Simulation summary

Sb substituting for Si at the coincidence interface of C54 TiSi2(001) with Ti-terminated TiN(111), one solute atom per 1.38 nm², matched at 7:19 surface cells, rotated by 4.2°, TiN strained by -3.1% and -3.6%, with a the shortest axis and c the longest / DFT-r2SCAN (remark: not checked against measurements; an idealized interface, with no sites tried inside the TiN; may not be fully relaxed; the host has moments that may be an artifact; the interface was relaxed in a higher electronic state) / lowest segregation energy, referenced to a substitutional site in bulk TiSi2 (negative values favour segregation) -0.57 eV
Mo substituting for Si at the (113) twin boundary in C54 TiSi2, substituting on the most open Si site, one solute atom per 0.72 nm², with a the shortest axis and c the longest / DFT-r2SCAN (remark: not checked against measurements) / segregation energy relative to a substitutional site in bulk TiSi2 (negative = favorable segregation) -1.92 eV